Mn3Co2 (C2/c) was studied in LDA (remark: doubtful: it includes the strain energy of another functional's geometry), where its formation energy equals -0.09 eV/atom.

Within HSE06, tetragonal BaIrNiSi2 (I-4m2) (remark: doubtful: it includes the strain energy of another functional's geometry) is found to have a formation energy of -0.67 eV/atom.

tetragonal Ta5RhPt4 (P4/mmm) was studied in r²SCAN+rVV10+SOC (remark: doubtful: it includes the strain energy of another functional's geometry), where its formation energy equals -0.65 eV/atom.

Within PBEsol, tetragonal Mg8Ga (I4/mmm) is found to have a formation energy of -0.03 eV/atom.

orthorhombic CsRbSr2Cl6 (Cmmm) was studied in r2SCAN, where its formation energy equals -2.59 eV/atom.

MgGdAg (P-62m) was studied in SevenNet-0 (machine-learned potential) (remark: not the ground state), where its formation energy equals -0.28 eV/atom.

Ir6Sn2GeB6 (Fmmm) was studied in r2SCAN, where its formation energy equals -0.08 eV/atom.

Within PBEsol, Cs5CuSb2 (R-3m) is found to have a formation energy of -0.36 eV/atom.

Within HSE06, cubic Nb6InGa (Pm-3) (remark: doubtful: it includes the strain energy of another functional's geometry) is found to have a formation energy of -0.14 eV/atom.

tetragonal BaAuNiSn2 (P4/nmm) was studied in SevenNet-l3i5 (machine-learned potential), where its formation energy equals -0.52 eV/atom.

Within LDA, tetragonal BaIrGe (P4/nmm) (remark: doubtful: it includes the strain energy of another functional's geometry) is found to have a formation energy of -0.55 eV/atom.

monoclinic Bi2In2Ga2Se9 (C2/m) was studied in optB86b-vdW (remark: doubtful: it includes the strain energy of another functional's geometry), where its formation energy equals -0.42 eV/atom.